Ga5NAs4 in Imm2, neutral Ga vacancy (next to 1 N), 30-atom cell by DFT-LDA -> electronic density of states near the Fermi level (within about 0.4 eV) 0.268 states/eV per atom
orthorhombic Ti<sub>3</sub>Nb<sub>2</sub>Ru<sub>6</sub>Al in Pmm2, Sc at the Ti position (Sc<sub>Ti</sub>) (next to 8 Ru), 1 in every 6 substituted by r2SCAN meta-GGA (remark: doubtful: the average over energy may be far from the value at the Fermi level itself, and can even change the other way) -> electronic density of states near the Fermi level (within about 0.4 eV) 0.327 states/eV per atom
orthorhombic ScMnAl in Imma, neutral Mn antisite on the Al site (Mn<sub>Al</sub>), 36-atom host supercell by DFT (PBEsol) (remark: doubtful) -> electronic density of states near the Fermi level (within about 0.4 eV) 1.001 states/eV per atom, DOS spin polarization near E<sub>F</sub> -3.56 %, net spin magnetisation per cell 3.756 Bohr magnetons, maximum spin magnetic moment on a single atom 1.701 Bohr magnetons
RuCoAl2 in Cmmm by BLYP -> electronic density of states near the Fermi level (within about 0.4 eV) 0.681 states/eV per atom